First-principles data

Formula  Case  Functional  Remark  E$_{B}$(Mo 3d5/2) (E$_{F}$ = 0, calibrated to one experimental line) [eV]  Mo 3d5/2 binding energy shift relative to the substrate peak [eV]  Initial-state Mo 3d5/2 chemical shift referenced to the substrate signal [eV]  Final-state component of the Mo 3d5/2 CLS (referenced to the substrate line) [eV]
uncovered (110) face of molybdenum  surface Mo atom (bonded to 10 Mo, and to Cl of the adsorbate; 0.1 Å above the adsorbate-free surface's top heavy atom) beside intact adsorbed SiMe3Cl, adsorption density 0.89 nm⁻²  r2SCAN ΔSCF on r2SCAN+rVV10 geometries  its lab check passed, but had no case like this; at best metastable, as a reacted form is lower  227.78  -0.12  0.03  -0.15